Relaxed structures from a DFT study of Sn on Mg's site in MgZnSe2 (P-4m2)

They can include metastable forms and reference structures, such as a clean host or a free molecule. Learned potentials proposed many of the starting structures, and made any amorphous part.

A periodic cell (Mg11Se24SnZn12, charge +2), relaxed in r2SCAN+rVV10 with forces of up to 0.10 eV/Å left:
48
Lattice="-4.0806 -8.1612 -5.8158 4.0806 -8.1612 5.8158 -8.1612 4.0806 5.8158" pbc="T T T"
Zn -6.213 -6.153 -2.872
Se -6.127 -4.096 -1.557
Se -2.072 -12.205 -1.531
Se -6.109 -8.173 -1.525
Se -2.045 -8.165 -1.503
Se -2.072 -4.116 -1.544
Mg -4.086 -8.174 0.029
Mg -4.106 -4.115 -0.004
Mg -8.092 -4.092 0.053
Se -0.004 -14.271 1.528
Se 0 -10.202 1.549
Se -8.13 -6.142 1.517
Se -4.076 -6.13 1.523
Se 0.011 -6.121 1.544
Se -4.104 -2.061 1.495
Se 0.003 -2.056 1.523
Se -8.138 -2.027 1.503
Se -4.088 -10.212 1.555
Zn -2.046 -10.191 2.919
Zn -6.137 -10.09 2.873
Zn -10.098 -6.083 2.933
Zn -6.095 -6.107 2.912
Zn -2.051 -6.119 2.896
Zn -10.097 -2.084 2.934
Zn -6.118 -2.065 2.912
Zn -2.147 -2.026 2.929
Se -6.099 -12.239 4.281
Se -2.011 -8.151 4.279
Se 2.015 -8.159 4.273
Se -6.107 -8.136 4.309
Se -6.127 -4.083 4.292
Se -2.03 -4.068 4.253
Se -6.111 -0.026 4.294
Mg -8.167 -8.089 5.759
Mg -4.051 -8.15 5.799
Mg -8.143 -4.082 5.828
Mg -4.073 -4.074 5.774
Mg -0.032 -4.048 5.811
Mg -8.17 -0.074 5.752
Mg -4.073 -0.012 5.811
Mg -0.06 -8.149 5.88
Se -4.077 -6.104 7.32
Se -0.035 -6.082 7.347
Se -4.07 -2.055 7.33
Zn -6.096 -6.212 8.669
Zn -2.077 -6.215 8.697
Zn -6.091 -1.938 8.67
Sn -4.087 -4.083 11.617

A periodic cell (Mg11Se24SnZn12), relaxed in r2SCAN+rVV10 with forces of up to 0.11 eV/Å left:
48
Lattice="-4.0806 -8.1612 -5.8158 4.0806 -8.1612 5.8158 -8.1612 4.0806 5.8158" pbc="T T T"
Zn -1.999 -10.24 -2.843
Zn -6.16 -6.074 -2.834
Zn -1.995 -6.071 -2.836
Se -2.018 -12.301 -1.511
Se -6.125 -8.152 -1.517
Se -2.029 -8.155 -1.539
Se -6.106 -4.029 -1.48
Se -2.008 -4.023 -1.487
Mg -8.161 -8.155 0
Mg -4.065 -8.135 -0.027
Mg -8.135 -4.063 0.026
Mg -4.056 -4.069 0.012
Se -4.038 -10.187 1.456
Se -0.03 -10.193 1.485
Se -8.172 -6.118 1.528
Se -4.089 -6.116 1.518
Se -0.048 -6.124 1.49
Se -8.169 -2.025 1.541
Se -4.076 -2.039 1.543
Se 0.006 -14.046 1.73
Se -0.004 -2.245 1.721
Zn -6.079 -10.174 2.813
Zn -2.044 -10.198 2.896
Zn -6.124 -6.123 2.898
Zn -2.057 -6.122 2.906
Zn -6.12 -2.043 2.909
Zn -2.086 -2.073 2.986
Se -5.885 -12.247 4.087
Se 1.826 -8.176 4.102
Se -6.131 -8.179 4.257
Se -2.089 -8.165 4.274
Se -6.127 -4.086 4.282
Se -2.068 -4.123 4.335
Se -6.109 0.004 4.281
Sn -8.151 -12.225 5.818
Mg -4.109 -8.171 5.8
Mg -0.053 -8.196 5.789
Mg -8.15 -8.142 5.803
Mg -8.165 -4.077 5.804
Mg -4.108 -4.099 5.831
Mg 0.009 -4.102 5.804
Mg -8.134 -0.009 5.816
Se 0.055 -6.162 7.297
Se -4.077 -6.145 7.334
Se -4.09 -2.04 7.324
Zn -1.991 -6.171 8.648
Zn -6.163 -2.02 8.65
Zn -6.148 -6.163 8.651

A periodic cell (Mg11Se24SnZn12, charge +1, atomic moments summing to 0.7 μB), relaxed in r2SCAN+rVV10:
48
Lattice="-4.0806 -8.1612 -5.8158 4.0806 -8.1612 5.8158 -8.1612 4.0806 5.8158" pbc="T T T"
Zn -6.181 -6.122 -2.863
Se -2.046 -12.25 -1.518
Se -6.117 -8.167 -1.524
Se -2.033 -8.16 -1.517
Se -6.119 -4.07 -1.525
Se -2.042 -4.07 -1.518
Mg -8.156 -8.163 -0.003
Mg -4.076 -8.154 -0.002
Mg -8.113 -4.079 0.041
Mg -4.083 -4.092 0.002
Se -4.068 -10.197 1.507
Se -0.016 -10.198 1.518
Se -8.151 -6.13 1.524
Se -4.084 -6.123 1.519
Se -0.015 -6.122 1.518
Se -8.153 -2.027 1.523
Se -4.087 -2.049 1.516
Se 0.003 -14.176 1.613
Se 0.003 -2.148 1.611
Zn -2.048 -10.196 2.907
Zn -6.109 -10.134 2.856
Zn -6.109 -6.113 2.907
Zn -2.054 -6.121 2.899
Zn -6.116 -2.053 2.91
Zn -2.107 -2.053 2.946
Zn -10.133 -6.119 2.951
Zn -10.134 -2.04 2.952
Se -6.002 -12.24 4.197
Se 1.926 -8.162 4.192
Se -6.12 -8.154 4.288
Se -2.052 -8.159 4.278
Se -6.124 -4.082 4.288
Se -2.051 -4.095 4.295
Se -6.109 -0.008 4.286
Mg -4.081 -8.16 5.803
Mg -0.054 -8.171 5.832
Mg -8.16 -8.119 5.785
Mg -8.15 -4.079 5.816
Mg -4.091 -4.083 5.807
Mg -0.014 -4.072 5.81
Mg -8.151 -0.043 5.782
Se -4.079 -6.123 7.329
Se 0.006 -6.121 7.322
Se -4.077 -2.043 7.329
Zn -6.125 -6.179 8.665
Zn -2.038 -6.184 8.678
Zn -6.123 -1.981 8.665
Sn -4.078 -4.081 11.622

A periodic cell (Mg11Se24SnZn12), relaxed in r2SCAN+rVV10 with forces of up to 0.13 eV/Å left:
48
Lattice="-4.0806 -8.1612 -5.8158 4.0806 -8.1612 5.8158 -8.1612 4.0806 5.8158" pbc="T T T"
Zn -1.972 -10.265 -2.776
Zn -6.116 -6.142 -2.842
Se -6.114 -8.181 -1.466
Se -2.003 -8.174 -1.491
Se -6.042 -4.095 -1.48
Se -1.997 -4.065 -1.468
Se -1.984 -12.321 -1.44
Mg -4.056 -12.276 0.031
Mg 0.015 -8.214 0.042
Mg -4.045 -8.136 0.008
Mg -8.148 -8.149 0.054
Mg -8.059 -4.067 0.056
Mg -4.025 -4.086 0.061
Mg 0.024 -4.134 0.06
Se -0.002 -10.263 1.53
Se -4.007 -10.188 1.48
Se -0.033 -6.178 1.542
Se -8.155 -6.111 1.578
Se -4.067 -6.128 1.569
Se -4.058 -2.059 1.601
Se -8.129 -2.033 1.582
Se 0.039 -14.256 1.655
Se -0.003 -2.357 1.86
Zn -6.041 -10.128 2.841
Zn -2.026 -10.239 2.93
Zn 2.018 -10.238 2.907
Zn -6.102 -6.105 2.944
Zn 2.018 -6.089 2.879
Zn -2.039 -6.159 2.964
Zn -10.141 -2.037 2.988
Zn -6.099 -2.023 2.978
Zn -2.09 -2.122 3.075
Se -5.803 -12.184 4.12
Se 1.824 -8.155 4.161
Se -6.096 -8.157 4.307
Se -2.072 -8.212 4.319
Se -6.109 -4.077 4.338
Se -6.103 0.031 4.344
Se -2.073 -4.177 4.414
Sn -8.098 3.882 5.799
Mg -8.11 -8.225 5.855
Mg -4.082 -8.163 5.86
Mg -0.05 -8.213 5.851
Mg -4.107 -4.108 5.908
Se 0.064 -6.172 7.344
Se -4.063 -6.146 7.415
Se -4.067 -2.034 7.376
Zn -1.963 -6.129 8.717

A periodic cell (Mg11Se24SnZn12), relaxed in r2SCAN+rVV10 with forces of up to 0.13 eV/Å left:
48
Lattice="-4.0806 -8.1612 -5.8158 4.0806 -8.1612 5.8158 -8.1612 4.0806 5.8158" pbc="T T T"
Zn -2.075 -10.237 -2.865
Zn -2.066 -6.049 -2.871
Zn -6.204 -6.067 -2.816
Se -2.033 -8.137 -1.557
Se -2.003 -12.26 -1.476
Se -6.142 -8.148 -1.498
Se -6.117 -4.027 -1.451
Se -2.018 -4.052 -1.446
Mg -4.066 -12.249 0.018
Mg -0.021 -8.157 0.011
Mg -4.057 -8.102 -0.04
Mg 0.024 -4.167 0.04
Mg -8.212 -4.06 -0.036
Mg -4.071 -4.079 0.05
Sn -11.858 -4.084 0.188
Se -3.973 -10.146 1.441
Se -8.224 -6.094 1.51
Se -8.233 -2.032 1.506
Se 0.063 -10.154 1.571
Se 0.036 -6.173 1.594
Se -4.073 -6.121 1.554
Se -4.117 -2.045 1.566
Se -0.079 -14.015 1.69
Se -0.109 -2.292 1.718
Zn -6.057 -10.129 2.741
Zn -2.002 -10.199 2.915
Zn -6.156 -6.106 2.881
Zn -2.028 -6.131 2.943
Zn -6.19 -2.045 2.895
Zn -2.153 -2.092 3.033
Se -5.869 -12.243 3.922
Se -6.116 -8.168 4.236
Se -1.976 -8.177 4.316
Se -6.162 -4.08 4.28
Se -6.151 0.007 4.266
Se 2.22 -8.174 4.351
Se -2.082 -4.138 4.387
Mg -4.071 -8.187 5.758
Mg 0.11 -8.228 5.79
Mg -8.114 -8.069 5.817
Mg -4.148 -4.099 5.84
Mg -4.121 0.031 5.801
Se -4.096 -6.17 7.299
Se 0.065 -6.184 7.27
Se -4.088 -2.019 7.298
Zn -2.007 -6.205 8.575
Zn -6.054 -6.128 8.768
Zn -6.06 -2.048 8.77

A periodic cell (Mg23Se48SnZn24, charge +2), relaxed in r2SCAN+rVV10:
96
Lattice="0 8.1612 11.6317 8.1612 -12.2419 0 8.1612 12.2419 0" pbc="T T T"
Mg 8.159 -4.079 0.002
Mg 8.162 0.007 0.003
Mg 8.161 4.088 0.007
Mg 4.16 0.003 0.057
Mg 12.164 0.005 0.059
Se 8.161 -10.196 1.531
Se 8.161 -6.133 1.527
Se 4.104 -2.052 1.516
Se 12.221 -2.052 1.515
Se 8.162 -2.038 1.52
Se 8.162 2.049 1.528
Se 4.103 2.056 1.519
Se 12.221 2.058 1.52
Se 4.082 6.125 1.528
Se 8.159 6.141 1.532
Se 12.242 6.124 1.53
Se 8.159 10.193 1.527
Zn 6.118 -6.116 2.896
Zn 10.206 -6.115 2.892
Zn 6.149 -2.039 2.922
Zn 10.177 -2.039 2.921
Zn 6.146 2.047 2.931
Zn 10.177 2.05 2.93
Zn 6.115 6.117 2.902
Zn 10.205 6.12 2.9
Zn 10.315 10.215 2.948
Zn 2.156 2.025 2.958
Zn 14.169 2.024 2.957
Zn 6.005 10.213 2.954
Se 6.116 -4.086 4.285
Se 10.206 -4.087 4.283
Se 2.037 -0.004 4.297
Se 6.114 -0.002 4.292
Se 10.211 -0.001 4.29
Se 14.286 -0.005 4.299
Se 2.028 4.076 4.267
Se 6.114 4.094 4.291
Se 10.205 4.096 4.29
Se 14.293 4.074 4.268
Se 6.132 8.174 4.273
Se 10.188 8.176 4.272
Mg 8.161 -4.077 5.79
Mg 4.097 0.004 5.834
Mg 8.162 0.02 5.801
Mg 12.224 0.003 5.835
Mg 4.073 4.083 5.812
Mg 8.16 4.085 5.813
Mg 12.245 4.082 5.81
Mg 4.077 8.167 5.805
Mg 8.16 8.171 5.823
Mg 12.241 8.168 5.803
Mg 8.161 12.247 5.841
Mg 8.161 16.305 5.805
Se 8.162 -6.115 7.331
Se 8.165 -2.042 7.338
Se 4.076 2.049 7.341
Se 8.162 2.04 7.338
Se 12.246 2.048 7.34
Se 4.074 6.135 7.349
Se 8.162 6.126 7.336
Se 12.248 6.134 7.347
Se 8.163 10.206 7.346
Se 8.161 14.293 7.345
Se 4.079 10.189 7.362
Se 12.248 10.191 7.361
Zn 6.136 -1.922 8.674
Zn 10.193 -1.919 8.678
Zn 6.123 2.067 8.702
Zn 10.201 2.069 8.702
Zn 2.031 6.012 8.672
Zn 14.29 6.01 8.667
Zn 6.131 6.113 8.72
Zn 10.193 6.115 8.721
Zn 6.133 10.213 8.735
Zn 10.194 10.215 8.734
Zn 6.119 14.264 8.711
Zn 10.203 14.264 8.711
Se 6.106 0.024 10.112
Se 10.217 0.026 10.114
Se 2.055 4.068 10.113
Se 6.128 4.083 10.1
Se 10.191 4.084 10.1
Se 14.264 4.067 10.111
Se 2.059 8.162 10.1
Se 6.116 8.161 10.094
Se 10.209 8.163 10.093
Se 14.265 8.163 10.102
Se 6.129 12.247 10.106
Se 10.194 12.248 10.106
Sn 8.161 -4.082 11.623
Mg 8.16 0.068 11.573
Mg 4.105 4.064 11.626
Mg 12.213 4.065 11.625
Mg 4.104 12.262 11.63
Mg 12.219 12.263 11.629
Mg 8.158 16.257 11.57

A periodic cell (Mg23Se48SnZn24), relaxed in r2SCAN+rVV10:
96
Lattice="0 8.1612 11.6317 8.1612 -12.2419 0 8.1612 12.2419 0" pbc="T T T"
Sn 8.169 -12.22 0.004
Mg 4.083 -4.082 0.009
Mg 8.167 -4.052 0.001
Mg 12.251 -4.082 0.004
Mg 4.134 0 0.008
Mg 8.161 0 0.006
Mg 12.195 0 0.009
Mg 12.248 4.073 0
Mg 8.165 8.096 0.001
Se 8.169 -6.069 1.54
Se 4.075 -2.041 1.536
Se 8.162 -2.027 1.534
Se 12.246 -2.042 1.533
Se 4.076 2.041 1.532
Se 8.165 2.029 1.519
Se 12.255 2.041 1.534
Se 4.086 6.116 1.522
Se 8.165 6.069 1.528
Se 12.245 6.114 1.523
Se 8.173 -9.95 1.714
Se 8.166 9.982 1.695
Zn 6.12 -6.117 2.907
Zn 10.211 -6.11 2.907
Zn 6.121 -2.041 2.911
Zn 10.202 -2.039 2.913
Zn 6.129 2.035 2.898
Zn 10.2 2.033 2.897
Zn 6.123 6.11 2.905
Zn 10.204 6.105 2.905
Zn 2.087 2.092 2.987
Zn 14.251 2.087 2.973
Zn 6.083 10.164 2.971
Zn 10.241 10.162 2.981
Se 6.12 -4.078 4.29
Se 10.201 -4.074 4.292
Se 2.035 0.007 4.295
Se 6.124 0.003 4.286
Se 10.205 0.003 4.289
Se 14.297 0.007 4.285
Se 2.081 4.131 4.346
Se 6.146 4.065 4.278
Se 10.192 4.062 4.279
Se 14.255 4.122 4.341
Se 6.097 8.118 4.329
Se 10.221 8.112 4.331
Mg 8.16 -4.083 5.809
Mg 4.079 0.024 5.799
Mg 8.163 0.008 5.811
Mg 12.255 0.027 5.795
Mg 0.007 4.083 5.82
Mg 4.137 4.066 5.823
Mg 8.168 4.078 5.821
Mg 12.203 4.068 5.821
Mg 4.061 8.144 5.834
Mg 8.158 8.148 5.825
Mg 12.259 8.14 5.832
Mg 8.162 12.244 5.826
Se 8.171 -6.12 7.341
Se 8.163 -2.037 7.327
Se 8.166 2.04 7.349
Se 4.129 6.094 7.327
Se 12.209 6.093 7.328
Se 4.119 10.229 7.292
Se 8.164 10.198 7.335
Se 12.208 10.223 7.29
Se 8.168 14.285 7.347
Se 4.092 2.037 7.354
Se 12.243 2.037 7.352
Se 8.167 6.111 7.351
Zn 6.085 -2.004 8.652
Zn 10.241 -2.004 8.651
Zn 6.13 2.039 8.738
Zn 10.204 2.038 8.734
Zn 2.084 6.067 8.667
Zn 6.135 6.119 8.739
Zn 10.197 6.118 8.736
Zn 14.26 6.069 8.666
Zn 6.126 10.201 8.713
Zn 10.201 10.198 8.715
Zn 6.126 14.278 8.729
Zn 10.208 14.275 8.731
Se 2.268 8.157 9.923
Se 14.069 8.157 9.927
Se 6.126 -0.012 10.104
Se 10.203 -0.012 10.102
Se 2.045 4.076 10.112
Se 6.124 4.078 10.121
Se 10.209 4.078 10.116
Se 14.29 4.077 10.108
Se 6.155 8.162 10.095
Se 10.175 8.164 10.105
Se 6.12 12.234 10.102
Se 10.21 12.231 10.104
Mg 8.164 0.069 11.626
Mg 4.081 12.238 11.629
Mg 8.164 12.216 11.618

A periodic cell (Mg23Se48SnZn24, charge +1, atomic moments summing to 0.7 μB), relaxed in r2SCAN+rVV10:
96
Lattice="0 8.1612 11.6317 8.1612 -12.2419 0 8.1612 12.2419 0" pbc="T T T"
Mg 4.091 -4.089 0.001
Mg 8.162 -4.069 0.003
Mg 4.143 0 0.035
Mg 8.16 -0.001 0.004
Mg 12.177 -0.001 0.028
Se 8.162 -6.106 1.534
Se 4.087 -2.048 1.528
Se 8.163 -2.036 1.531
Se 12.239 -2.047 1.525
Se 4.088 2.048 1.527
Se 8.162 2.035 1.525
Se 12.24 2.046 1.522
Se 4.082 6.12 1.526
Se 8.162 6.103 1.529
Se 12.243 6.119 1.527
Se 8.166 -10.082 1.616
Se 8.165 10.086 1.614
Zn 6.118 -6.117 2.904
Zn 10.206 -6.115 2.903
Zn 6.133 -2.043 2.92
Zn 10.194 -2.041 2.917
Zn 6.135 2.039 2.917
Zn 10.194 2.037 2.909
Zn 6.119 6.113 2.904
Zn 10.205 6.111 2.902
Zn 2.111 2.058 2.959
Zn 14.217 2.055 2.955
Zn 6.056 10.191 2.956
Zn 10.271 10.19 2.962
Se 6.12 -4.084 4.291
Se 10.204 -4.081 4.29
Se 2.035 0.004 4.29
Se 6.119 -0.002 4.291
Se 10.207 0 4.289
Se 14.289 0.003 4.289
Se 2.049 4.099 4.304
Se 6.125 4.078 4.285
Se 10.198 4.075 4.282
Se 14.276 4.095 4.303
Se 6.117 8.148 4.299
Se 10.204 8.144 4.3
Mg 8.161 -4.08 5.803
Mg 4.083 0.013 5.814
Mg 8.163 0.011 5.807
Mg 12.239 0.011 5.814
Mg 4.098 4.075 5.816
Mg 8.162 4.078 5.814
Mg 12.223 4.072 5.812
Mg 4.072 8.157 5.818
Mg 8.159 8.158 5.824
Mg 12.248 8.156 5.815
Mg 8.16 12.244 5.828
Mg 8.161 16.315 5.815
Se 8.164 -6.118 7.338
Se 8.164 -2.041 7.335
Se 4.081 2.041 7.345
Se 8.163 2.038 7.343
Se 12.245 2.041 7.344
Se 4.098 6.114 7.337
Se 8.161 6.115 7.341
Se 12.224 6.112 7.332
Se 4.095 10.208 7.329
Se 8.161 10.203 7.338
Se 12.227 10.208 7.325
Se 8.163 14.286 7.343
Zn 6.111 -1.97 8.665
Zn 10.214 -1.971 8.673
Zn 6.123 2.049 8.716
Zn 10.202 2.05 8.715
Zn 2.054 6.053 8.674
Zn 6.131 6.113 8.73
Zn 10.192 6.113 8.726
Zn 14.269 6.051 8.665
Zn 6.128 10.206 8.724
Zn 10.196 10.207 8.721
Zn 6.122 14.274 8.717
Zn 10.203 14.273 8.718
Se 2.157 8.161 10.017
Se 14.159 8.16 10.005
Se 6.115 0.002 10.105
Se 10.209 0.005 10.107
Se 2.048 4.075 10.108
Se 6.124 4.077 10.109
Se 10.2 4.078 10.107
Se 14.278 4.077 10.105
Se 6.131 8.162 10.097
Se 10.188 8.162 10.095
Se 6.123 12.242 10.103
Se 10.201 12.241 10.103
Mg 8.161 0.064 11.6
Mg 12.234 4.072 11.63
Sn 16.317 8.163 11.627
Mg 4.092 12.25 11.63
Mg 8.162 12.229 11.628
Mg 12.232 12.249 11.629
Mg 8.161 16.259 11.601

A periodic cell (Mg11Se24SnZn12), relaxed in r2SCAN+rVV10 with forces of up to 0.15 eV/Å left:
48
Lattice="-4.0806 -8.1612 -5.8158 4.0806 -8.1612 5.8158 -8.1612 4.0806 5.8158" pbc="T T T"
Zn -1.948 -6.08 -2.772
Zn -6.171 -6.046 -2.779
Se -2.035 -12.262 -1.618
Se -2 -8.17 -1.509
Se -6.108 -8.139 -1.503
Se -6.107 -3.981 -1.456
Se -1.953 -4.013 -1.465
Mg -0.032 -12.27 -0.015
Mg -4.05 -8.155 -0.011
Mg -4.033 -4.073 -0.005
Mg -8.096 -4.098 0.082
Se -0.018 -10.189 1.43
Se -0.021 -6.012 1.434
Se 0.037 -1.756 1.408
Se -4.018 -10.22 1.464
Se -8.131 -6.169 1.54
Se -4.084 -6.122 1.509
Se -4.064 -2.042 1.525
Se -8.147 -2.045 1.566
Se 0.024 -13.986 1.889
Zn -1.99 -1.942 2.837
Zn -6.028 -10.296 2.853
Zn -2.003 -10.18 2.883
Zn -6.099 -6.204 2.927
Zn -10.202 -6.078 2.863
Zn -2.031 -6.077 2.861
Zn -6.087 -2.104 2.921
Se -5.811 -12.409 4.114
Se 1.771 -8.274 4.051
Se -2.081 -8.123 4.233
Se -1.984 -4.018 4.21
Se -6.131 -8.274 4.283
Se -6.077 -4.145 4.287
Se -6.055 -0.059 4.287
Sn -8.155 -11.726 5.508
Mg -4.085 -8.213 5.788
Mg -0.066 -8.216 5.773
Mg -4.006 -4.114 5.768
Mg 0.037 -4.099 5.757
Mg -8.117 -4.029 5.803
Mg -4.042 -0.063 5.849
Mg -8.072 0.183 5.817
Se -4.02 -6.167 7.293
Se 0.11 -6.165 7.252
Se -4.048 -2.121 7.354
Zn -1.929 -6.286 8.604
Zn -6.126 -6.242 8.578
Zn -6.17 -2.074 8.634

A periodic cell (Mg11Se24SnZn12, charge +2), relaxed in HSE06 with forces of up to 0.23 eV/Å left:
48
Lattice="-4.0806 -8.1612 -5.8158 4.0806 -8.1612 5.8158 -8.1612 4.0806 5.8158" pbc="T T T"
Zn -6.217 -6.151 -2.865
Se -2.067 -12.21 -1.526
Se -6.109 -8.173 -1.525
Se -2.041 -8.165 -1.504
Se -6.129 -4.096 -1.549
Se -2.066 -4.112 -1.54
Mg -4.083 -8.172 0.025
Mg -4.103 -4.114 -0.004
Mg -8.097 -4.09 0.051
Se -0.007 -14.294 1.506
Se -0.002 -10.202 1.542
Se -8.138 -6.14 1.514
Se -4.077 -6.131 1.521
Se 0.01 -6.119 1.536
Se -4.097 -2.056 1.493
Se -8.145 -2.03 1.501
Se 0.002 -2.034 1.499
Se -4.088 -10.208 1.55
Zn -2.046 -10.193 2.921
Zn -6.135 -10.091 2.87
Zn -10.098 -6.085 2.938
Zn -6.097 -6.108 2.911
Zn -2.05 -6.117 2.897
Zn -10.099 -2.082 2.937
Zn -6.118 -2.062 2.908
Zn -2.146 -2.029 2.934
Se -6.128 -12.241 4.302
Se -2.014 -8.151 4.282
Se 2.045 -8.159 4.295
Se -6.112 -8.141 4.311
Se -6.126 -4.081 4.292
Se -2.031 -4.068 4.262
Se -6.112 -0.019 4.296
Mg -4.053 -8.151 5.799
Mg -8.166 -8.091 5.763
Mg -8.142 -4.081 5.826
Mg -4.074 -4.075 5.778
Mg -0.031 -4.048 5.813
Mg -8.168 -0.072 5.753
Mg -4.071 -0.012 5.811
Mg -0.06 -8.151 5.875
Se -4.079 -6.105 7.322
Se -0.028 -6.09 7.34
Se -4.072 -2.054 7.332
Zn -6.101 -6.217 8.664
Zn -2.073 -6.215 8.69
Zn -6.096 -1.936 8.667
Sn -4.076 -4.081 11.622

A periodic cell (Mg11Se24SnZn12, charge +1, net moment 1 μB), relaxed in HSE06:
48
Lattice="-4.0806 -8.1612 -5.8158 4.0806 -8.1612 5.8158 -8.1612 4.0806 5.8158" pbc="T T T"
Zn -6.181 -6.121 -2.861
Se -2.047 -12.251 -1.513
Se -6.117 -8.167 -1.518
Se -2.034 -8.16 -1.512
Se -6.119 -4.069 -1.52
Se -2.042 -4.07 -1.513
Mg -8.155 -8.163 -0.003
Mg -4.076 -8.154 -0.002
Mg -8.112 -4.079 0.04
Mg -4.084 -4.093 0.002
Se -4.067 -10.197 1.502
Se -0.017 -10.199 1.514
Se -8.152 -6.13 1.518
Se -4.083 -6.123 1.514
Se -0.016 -6.122 1.513
Se -8.154 -2.027 1.517
Se -4.086 -2.049 1.511
Se 0.002 -14.176 1.608
Se 0.002 -2.148 1.606
Zn -2.048 -10.195 2.909
Zn -6.108 -10.133 2.855
Zn -6.108 -6.112 2.906
Zn -2.054 -6.121 2.901
Zn -6.116 -2.052 2.909
Zn -2.107 -2.053 2.949
Zn -10.134 -6.12 2.951
Zn -10.134 -2.04 2.951
Se -6.001 -12.239 4.202
Se 1.926 -8.162 4.197
Se -6.119 -8.154 4.292
Se -2.051 -8.159 4.283
Se -6.124 -4.081 4.293
Se -2.05 -4.095 4.3
Se -6.108 -0.007 4.291
Mg -4.08 -8.161 5.803
Mg -0.055 -8.172 5.832
Mg -8.159 -8.119 5.785
Mg -8.15 -4.079 5.816
Mg -4.09 -4.083 5.807
Mg -0.015 -4.072 5.81
Mg -8.151 -0.043 5.782
Se -4.08 -6.123 7.323
Se 0.007 -6.121 7.316
Se -4.078 -2.043 7.324
Zn -6.126 -6.179 8.665
Zn -2.038 -6.183 8.677
Zn -6.124 -1.981 8.665
Sn -4.078 -4.081 11.622

A periodic cell (Mg11Se24SnZn12), relaxed in HSE06:
48
Lattice="-4.0806 -8.1612 -5.8158 4.0806 -8.1612 5.8158 -8.1612 4.0806 5.8158" pbc="T T T"
Zn -2.002 -10.239 -2.842
Zn -6.156 -6.077 -2.84
Zn -1.995 -6.071 -2.833
Se -2.021 -12.301 -1.506
Se -6.126 -8.152 -1.509
Se -2.028 -8.154 -1.531
Se -6.102 -4.032 -1.477
Se -2.008 -4.021 -1.48
Mg -8.162 -8.155 0.002
Mg -4.064 -8.134 -0.026
Mg -8.131 -4.063 0.026
Mg -4.055 -4.068 0.015
Se -4.042 -10.187 1.45
Se -0.031 -10.196 1.475
Se -8.174 -6.118 1.523
Se -4.091 -6.115 1.513
Se -0.045 -6.123 1.486
Se -8.17 -2.024 1.536
Se -4.076 -2.038 1.54
Se 0.011 -14.066 1.709
Se -0.003 -2.225 1.7
Zn -6.08 -10.175 2.819
Zn -2.045 -10.2 2.892
Zn -6.126 -6.121 2.898
Zn -2.058 -6.124 2.907
Zn -6.121 -2.042 2.91
Zn -2.083 -2.072 2.986
Se -5.893 -12.248 4.105
Se 1.836 -8.176 4.12
Se -6.132 -8.176 4.263
Se -2.09 -8.168 4.28
Se -6.127 -4.085 4.288
Se -2.068 -4.123 4.341
Se -6.109 0.007 4.286
Sn -8.15 -12.225 5.811
Mg -4.112 -8.172 5.799
Mg -0.054 -8.198 5.789
Mg -8.151 -8.146 5.802
Mg -8.163 -4.076 5.804
Mg -4.11 -4.101 5.832
Mg 0.008 -4.102 5.806
Mg -8.133 -0.006 5.818
Se 0.054 -6.162 7.291
Se -4.08 -6.146 7.328
Se -4.087 -2.042 7.317
Zn -1.994 -6.167 8.647
Zn -6.152 -6.161 8.651
Zn -6.159 -2.022 8.652

A periodic cell (Mg11Se24SnZn12, charge +2), relaxed in DD-RSH-CAM:
48
Lattice="-4.0806 -8.1612 -5.8158 4.0806 -8.1612 5.8158 -8.1612 4.0806 5.8158" pbc="T T T"
Zn -6.222 -6.151 -2.859
Se -2.069 -12.212 -1.51
Se -6.107 -8.174 -1.506
Se -2.042 -8.165 -1.485
Se -6.128 -4.094 -1.536
Se -2.069 -4.11 -1.523
Mg -4.082 -8.172 0.027
Mg -4.105 -4.114 -0.003
Mg -8.09 -4.09 0.055
Se -0.006 -14.281 1.5
Se -4.087 -10.21 1.535
Se -0.003 -10.201 1.529
Se -8.138 -6.141 1.498
Se -4.078 -6.13 1.505
Se 0.008 -6.119 1.522
Se -4.097 -2.057 1.476
Se -8.145 -2.027 1.485
Se 0.001 -2.047 1.494
Zn -2.047 -10.191 2.921
Zn -6.134 -10.086 2.865
Zn -10.095 -6.087 2.943
Zn -6.097 -6.107 2.911
Zn -2.052 -6.117 2.898
Zn -10.095 -2.081 2.942
Zn -6.117 -2.064 2.907
Zn -2.15 -2.03 2.939
Se -6.111 -12.24 4.307
Se -2.013 -8.15 4.296
Se 2.032 -8.159 4.303
Se -6.111 -8.14 4.327
Se -6.126 -4.081 4.307
Se -2.03 -4.07 4.277
Se -6.109 -0.021 4.31
Mg -8.168 -0.076 5.75
Mg -8.167 -8.087 5.761
Mg -4.052 -8.15 5.797
Mg -8.142 -4.081 5.827
Mg -4.074 -4.075 5.776
Mg -0.032 -4.048 5.814
Mg -4.07 -0.014 5.811
Mg -0.063 -8.15 5.877
Se -4.078 -6.105 7.302
Se -0.027 -6.088 7.324
Se -4.072 -2.055 7.313
Zn -6.1 -6.221 8.66
Zn -2.073 -6.22 8.684
Zn -6.097 -1.933 8.663
Sn -4.08 -4.083 11.621
